DFT results

We ran HSE06 hybrid DFT on Ti$_{2}$MoNi [P4/mmm] (keeping the Ti$_{2}$MoPd lattice) and found that its elastic stiffness c44 is 1.69 GPa, its VRH Poisson's ratio is 0.430, its longitudinal sound velocity v$_{l}$ (polycrystalline) is 4.782 km s⁻¹, its v$_{t}$ (polycrystal) is 1.675 km s⁻¹ and its elastic-constant Debye temperature T$_{D}$ is 227.0 K.